crystal & symmetry & method & formation energy [eV/atom] \\
\hline
Ti-Ag-Al compound TiAgAl$_{2}$ & P4mm, no. 99 & PET-OMat-S (machine-learned potential) & -0.1 \\